Compound & System & Functional & Remark & Result \\
\hline
rock salt Al0.67Sc0.33N with Gd on 2.08% of the cation sites & stress-free, one quasi-random Al31Sc16GdN48 cell & r²SCAN+rVV10 & - & volume per cation site 19.05 Å³ \\
non-ferroelectric orthorhombic HfO$_2$ with Pbcn symmetry & clamped to the polar phase's (011) plane at +3% biaxial strain, in its own lowest orientation & r²SCAN+rVV10 & - & volume per cation site 36.55 Å³; mean in-plane stress (positive if tensile) 0.3 GPa \\
polar o-Hf$_{0.5}$Zr$_{0.5}$O$_2$ with 3.12% of the cations replaced by Ca and 1.56% of the O sites left vacant as compensation & (111) film at -1% biaxial strain, one quasi-random Zr16Hf15CaO63 cell, lowest unconstrained path found for polarization reversal in 32 formula units & r²SCAN+rVV10 & - & volume per cation site (at the transition state) 33.63 Å³; theoretical band gap (at the transition state) 4.09 eV \\
Pca2₁ Hf$_{0.25}$Zr$_{0.75}$O$_2$ with 6.25% Ge on the cation sites & stress-free, one quasi-random Zr23Hf7Ge2O64 cell, uniform polarization reversal with oxygen crossing the cation planes, through Pbcm & r²SCAN+rVV10 & - & volume per cation site (at the transition state) 32.53 Å³; theoretical band gap (at the transition state) 4.12 eV \\
hafnium-doped, cation-deficient GaN, hexagonal BN-like polymorph with planarity enforced, 12.5% dopant and 4.17% compensating vacancies on cation sites & stress-free, one quasi-random Ga40Hf6N48 cell & r²SCAN+rVV10 & - & volume per cation site 22.83 Å³; c/a ratio 1.400 \\
antipolar orthorhombic Pbca HfO$_2$ with an erbium cation fraction of 6.25% and a compensating oxygen-vacancy concentration of 1.56% of O sites & stress-free, one quasi-random Hf30Er2O63 cell & r²SCAN+rVV10 & - & volume per cation site 33.28 Å³ \\
polar orthorhombic (Pca21) ZrO2 with Sr on 3.12% of the cation sites and compensating vacancies on 1.56% of the O sites & clamped to the polar phase's (001) plane at 0% biaxial strain, in its own lowest orientation, one quasi-random Zr31SrO63 cell & r²SCAN+rVV10 & - & volume per cation site 34.15 Å³; mean in-plane stress (positive if tensile) 0.0 GPa \\
Pca2₁ HfO$_2$ with 6.25% Sn on the cation sites & (001) film at -2% biaxial strain, one quasi-random Hf30Sn2O64 cell & r²SCAN+rVV10 & - & volume per cation site 32.22 Å³; mean polar displacement of the anions from their fluorite sites 0.297 Å; mean in-plane stress (positive if tensile) -10.4 GPa \\
AlN (wurtzite), Zn content 16.7% and Zr content 16.7% of cation sites & (0001) film at -2% biaxial strain, one quasi-random Al32Zn8Zr8N48 cell & r²SCAN+rVV10 & - & volume per cation site 22.21 Å³; c/a ratio 1.632; mean internal parameter u 0.3794; mean in-plane stress (positive if tensile) -7.3 GPa \\
La-doped wurtzite Al$_{0.67}$Sc$_{0.33}$N with La on 16.7% of cation sites & (0001) film at +1% biaxial strain, one quasi-random Al24Sc16La8N48 cell & r²SCAN+rVV10 & - & volume per cation site 26.29 Å³; c/a ratio 1.477; mean internal parameter u 0.4051; mean in-plane stress (positive if tensile) 2.0 GPa \\
polar o-ZrO$_2$ with 6.25% of the cations replaced by La and 1.56% of the O sites left vacant as compensation & stress-free, one quasi-random Zr30La2O63 cell, uniform polarization reversal through the tetragonal structure & r²SCAN+rVV10 & - & volume per cation site (at the transition state) 34.64 Å³; theoretical band gap (at the transition state) 3.86 eV \\
Zn-W co-doped h-BN-like AlN (6.25% Zn, 2.08% W of cation sites), constrained to be planar & stress-free, one quasi-random Al44Zn3WN48 cell & r²SCAN+rVV10 & - & volume per cation site 19.75 Å³; c/a ratio 1.269 \\
tetragonal P42/nmc ZrO$_2$ with Y substituting 6.25% of the cation sites and F substituting 3.12% of the anion sites & stress-free, one quasi-random Zr30Y2O62F2 cell & r²SCAN+rVV10 & - & volume per cation site 33.96 Å³ \\
wurtzite ZnO with Be on 33.3% of the cation sites & stress-free, one quasi-random Zn32Be16O48 cell & r²SCAN+rVV10 & - & volume per cation site 19.75 Å³; c/a ratio 1.608; mean internal parameter u 0.3792 \\
La,Ce-codoped polar orthorhombic (Pca2_1) ZrO$_2$ with La on 6.25% and Ce on 3.12% of the cation sites and compensating vacancies on 1.56% of the O sites & stress-free, one quasi-random Zr29La2CeO63 cell & r²SCAN+rVV10 & - & volume per cation site 34.81 Å³; mean polar displacement of the anions from their fluorite sites 0.261 Å \\
Ti-doped tetragonal Hf$_{0.5}$Zr$_{0.5}$O$_2$ (P42/nmc) with 6.25% of the cation sites substituted & clamped to the polar phase's (111) plane at -2% biaxial strain, in its own lowest orientation, one quasi-random Hf15Zr15Ti2O64 cell & r²SCAN+rVV10 & the tetragonal cell is distorted, and is tetragonal only on average & volume per cation site 33.74 Å³; mean in-plane stress (positive if tensile) -0.4 GPa \\
Hf$_{0.5}$Zr$_{0.5}$O$_2$ in space group Pca2₁ (No. 29) & (111) film at -3% biaxial strain, one quasi-random Hf16Zr16O64 cell, lowest unconstrained path found for polarization reversal in 32 formula units & r²SCAN+rVV10 & - & volume per cation site (at the transition state) 32.36 Å³; theoretical band gap (at the transition state) 4.65 eV \\
monoclinic (P21/c) Hf0.5Zr0.5O2 with Zn on 3.12% of the cation sites and compensating vacancies on 1.56% of the O sites & clamped to the polar phase's (001) plane at +2% biaxial strain, in its own lowest orientation, one quasi-random Zr16Hf15ZnO63 cell & r²SCAN+rVV10 & - & volume per cation site 34.78 Å³; mean in-plane stress (positive if tensile) 0.0 GPa \\
Cd-doped wurtzite ZnO with Cd on 33.3% of cation sites & stress-free, one quasi-random Zn32Cd16O48 cell, uniform polarization reversal through the layered hexagonal structure & r²SCAN+rVV10 & - & volume per cation site (at the transition state) 24.94 Å³; c/a ratio (at the transition state) 1.292; theoretical band gap (at the transition state) 0.78 eV \\
polar orthorhombic (Pca21) HfO2 with Ba on 3.12% of the cation sites and compensating vacancies on 1.56% of the O sites & (001) film at -1% biaxial strain, one quasi-random Hf31BaO63 cell, uniform polarization reversal through the tetragonal structure & r²SCAN+rVV10 & - & volume per cation site (at the transition state) 33.02 Å³; theoretical band gap (at the transition state) 4.52 eV \\
AlN (wurtzite), Sr content 12.5% and Ti content 12.5% of cation sites & stress-free, one quasi-random Al36Sr6Ti6N48 cell & r²SCAN+rVV10 & - & volume per cation site 23.25 Å³; c/a ratio 1.582; mean internal parameter u 0.3847 \\
polar o-ZrO$_2$ with 3.12% of the cations replaced by Ba and 1.56% of the O sites left vacant as compensation & (001) film at +2% biaxial strain, one quasi-random Zr31BaO63 cell & r²SCAN+rVV10 & - & volume per cation site 35.20 Å³; mean polar displacement of the anions from their fluorite sites 0.261 Å; mean in-plane stress (positive if tensile) 7.3 GPa \\
rock-salt AlN doped with 4.17 at.% Y (cation basis) & stress-free, one quasi-random Al46Y2N48 cell & r²SCAN+rVV10 & - & volume per cation site 17.03 Å³ \\
polar orthorhombic (Pca21) HfO2 with La on 6.25% of the cation sites and Ta on 6.25% of the cation sites & stress-free, one quasi-random Hf28La2Ta2O64 cell, uniform polarization reversal with the polar and spacer layers swapping roles & r²SCAN+rVV10 & another path to the same state is lower & volume per cation site (at the transition state) 35.79 Å³; theoretical band gap (at the transition state) 4.55 eV \\